* wurtzite gallium nitride, Fe_Ga-N_i pair, charge +1, spin 5/2, about C1 symmetry, nucleus: Ga with 4 N at 1.89 to 1.91 Å, 3.63 Å from the atom with the most spin: DD-PBE0 on HSE06 geometries (remark: a state with opposed spins is lower; not HSE06's ground state; the isotropic part lacks core polarization) isotropic ⁶⁹Ga hyperfine coupling a -9.44 MHz, axial ⁶⁹Ga hyperfine coupling b (A∥ = a + 2b) -1.32 MHz
* β-gallium oxide (space group C2/m), In_Ga-V_Ga pair, charge -2, spin 1/2, on the Ga site with 4 O at a mean 1.84 Å and the Ga site with 6 O at a mean 2.00 Å, about Cs symmetry, nucleus: Ga with 6 O at 1.93 to 2.06 Å, part of the defect, 3.59 Å from the atom with the most spin: DD-PBE0 on HSE06 geometries (remark: the isotropic part lacks core polarization) isotropic ⁶⁹Ga hyperfine coupling a -1.21 MHz, axial ⁶⁹Ga hyperfine coupling b (A∥ = a + 2b) 0.41 MHz